First-principles data

amorphous InGaZnO<sub>4</sub>, O atom (bonded to 1 In and 2 Ga; to 1 In, 2 Ga and 1 Zn without the defect; 3.18 Å from the defect) at an O vacancy (charge +2; the missing O was bonded to 2 In, 1 Ga and 1 Zn; nearest metals Ga at 2.1 Å, In at 2.4 Å, Zn at 2.6 Å, In at 2.8 Å and Zn at 3.2 Å) by DFT (r2SCAN) (remark: not checked against measurements; a learned potential made the glass; includes a lasting rearrangement of the glass; without the cell's charged background, about 0.2 eV higher per unit of positive charge; with the core hole its sign may differ) => O 1s binding energy shift in the initial-state approximation, relative to the O mean in the pristine film 0.32 eV, O 1s binding energy shift in the initial-state approximation, relative to the same atom without the defect 0.17 eV